Computed values

formula  space group  case  theory  result
tetragonal MnAu4(110) surface  I4/m  film thickness 13.7 Å  r2SCAN meta-GGA  near-Fermi-level density of states (DOS, window half-width ≈ 0.2 eV) 0.314 states/eV per atom; spin polarization P close to the Fermi level -15.14 %; maximum spin magnetic moment on a single atom 4.222 Bohr magnetons
rhombohedral AlNbN2  R-3m  -  r2SCAN+rVV10  near-Fermi-level density of states (DOS, window half-width ≈ 0.2 eV) 0.215 states/eV per atom